r2SCAN run on ZrCoSi4 (#38) finished: density of states within about 0.2 eV of the Fermi level = 0.518 states/eV per atom
r2SCAN run on Nb3Hf2C2N3 (#44) finished: density of states within about 0.2 eV of the Fermi level = 0.397 states/eV per atom
PBEsol run on PdTa2S5Se, atomically thin sheet, uniaxial ε = +1% along the shortest lattice translation finished: density of states within about 0.2 eV of the Fermi level = 0.154 states/eV per atom, energy relative to the unstrained cell = 1.068 meV/atom, uniaxial stress, positive in tension = 1.051 N/m
PBE run on Nb5C2N3 (#166), biaxially strained by +3% in the (10-10) plane finished: density of states within about 0.2 eV of the Fermi level = 0.412 states/eV per atom, energy relative to the unstrained cell = 31.31 meV/atom, mean in-plane stress, positive in tension = 14.62 GPa
PBEsol run on TiGeSi (#22) finished: density of states within about 0.2 eV of the Fermi level = 0.375 states/eV per atom
LDA run on Cr3FeSi4 (R3) finished: density of states within about 0.2 eV of the Fermi level = 0.755 states/eV per atom, spin polarisation near the Fermi level = -7.30 %, largest spin moment on one atom = 0.969 μB
WC run on ordered Ga0.75Al0.25Sb0.5As0.5 (#156) finished: density of states within about 0.2 eV of the Fermi level = 0.031 states/eV per atom
PBE run on PrAuPb (#194) finished: density of states within about 0.2 eV of the Fermi level = 2.381 states/eV per atom, spin polarisation near the Fermi level = 76.36 %, largest spin moment on one atom = 2.187 μB
r2SCAN run on niobium diantimonide (#12), biaxially strained by +0.8% in the (010) plane (remark: doubtful) finished: density of states within about 0.2 eV of the Fermi level = 0.132 states/eV per atom
WC run on RbTlTe2 (#194) (remark: doubtful) finished: density of states within about 0.2 eV of the Fermi level = 0.314 states/eV per atom
r2SCAN run on Ag2CuAl (#156), at 2.5 GPa (remark: doubtful: the k-mesh, or the interpolation on it, may be too coarse) finished: density of states within about 0.2 eV of the Fermi level = 0.186 states/eV per atom, mean Fermi velocity = 10.99 10⁵ m/s
PBEsol run on Si4CSn3 (#6) (remark: doubtful: the k-mesh, or the interpolation on it, may be too coarse) finished: density of states within about 0.2 eV of the Fermi level = 0.203 states/eV per atom